Computed values

CsTiPo2 (C2/c) by r²SCAN+rVV10 => effective electron mass in the c direction 0.54 m₀
SiSeS (Cmmm) by r²SCAN+rVV10 => effective electron mass in the c direction 0.13 m₀, electron effective mass along a 1.9 m₀, m_e* along b 2.0 m₀
PuNaCl4 (#123) by r²SCAN+rVV10 => electron eff. mass (ab plane) 9.5 m₀
mercury(II) hydroxide fluoride (#19) by DFT-r2SCAN => effective electron mass in the c direction 0.43 m₀, electron effective mass along a 0.61 m₀, m_e* along b 0.78 m₀
C16H16ClNO2S2 (#7) by r²SCAN+rVV10 => m_e* (2° from [100]) 2.0 m₀, electron effective mass at 2° from the normal to the ab plane 42 m₀
Ce2CaSrAs4 (#10) by r²SCAN+rVV10 => m_e* along b 37 m₀
CoMg4O5 (#2) by r²SCAN+U => m_e* at 3° from b 13 m₀, effective mass of electrons at an angle of 16° to [111] 26 m₀
NpCr2Na3Se6 (#12) by DFT-r2SCAN => effective mass of electrons at an angle of 2° to [101] 1.0 m₀, m_e* along b 1.9 m₀, effective mass of electrons at an angle of 3° to [10−1] 3.3 m₀
NbPrRa2O6 (#12) by DFT-r2SCAN => m_e* along b 0.54 m₀, m_e* (3° from [001]) 0.55 m₀, effective electron mass at 3° to the a* axis 1.2 m₀
RbFeBr3 (C2/c) by r²SCAN+U+rVV10 => effective mass of electrons at an angle of 15° to [101] 4.3 m₀, m_e* (23° from [001]) 4.8 m₀, m_e* along b 22 m₀
C12H22F3OP (#9) by r²SCAN+rVV10 => effective mass of electrons at an angle of 4° to [101] 12 m₀, m_e* along b 20 m₀
C7H10CuF6NS2 (#15) by r²SCAN+rVV10 => m_e* along b 4.8 m₀, m_e* (2° from [100]) 6.6 m₀
CrPbNaCl6 (#163) by r²SCAN+U+rVV10 => electron eff. mass (ab plane) 6.9 m₀, effective electron mass in the c direction 3.9 m₀
BaSnP2Se8 (P-3) by r²SCAN+rVV10 => electron eff. mass (ab plane) 0.16 m₀, effective electron mass in the c direction 0.21 m₀
Tb3CrSe6 (Pnnm) by DFT-r2SCAN => effective electron mass in the c direction 0.28 m₀, electron effective mass along a 0.55 m₀, m_e* along b 0.56 m₀
AgTi2(AsO4)3 (R-3c) by DFT-r2SCAN => electron eff. mass (ab plane) 6.0 m₀, effective electron mass in the c direction 3.5 m₀
AcKTeSe (#160) by r²SCAN+rVV10 => electron eff. mass (ab plane) 0.50 m₀, effective electron mass in the c direction 0.62 m₀
Cs4B9Se9 (#2) by r²SCAN+rVV10 => effective mass of electrons at an angle of 18° to [110] 1.7 m₀, m_e* (19° from [100]) 3.5 m₀, electron effective mass at 6° from the normal to the ab plane 4.4 m₀
SnInS2Br (#11) by r²SCAN+rVV10 => m_e* (7° from [001]) 0.23 m₀, m_e* along b 0.76 m₀, effective electron mass at 7° to the a* axis 2.2 m₀
VCr2Na3O6 (#12) by r²SCAN+U => m_e* along b 2.1 m₀, effective mass of electrons at an angle of 8° to [101] 3.3 m₀, effective mass of electrons at an angle of 4° to [10−1] 9.4 m₀
V2InK3Cl9 (#164) by r²SCAN+U+rVV10 => electron eff. mass (ab plane) 5.1 m₀, effective electron mass in the c direction 3.5 m₀
C16H20N2O8 (#2) by r²SCAN+rVV10 => effective electron mass at 27° to the a* axis 1.5 m₀, effective mass of electrons at an angle of 8° to [1−1−1] 4.4 m₀
PtSnO4 (I41md) by DFT-r2SCAN => electron eff. mass (ab plane) 0.45 m₀, effective electron mass in the c direction 0.74 m₀
In2Ir4CaGe4 (#121) by DFT-r2SCAN => electron eff. mass (ab plane) 0.86 m₀, effective electron mass in the c direction 1.1 m₀